Task: estimate the GGA-PBEsol result for Rb2YScS4 [P2/m].
Answer: polycrystalline shear wave velocity 2.904 km s⁻¹ and θ_D from the mean sound velocity 328.1 K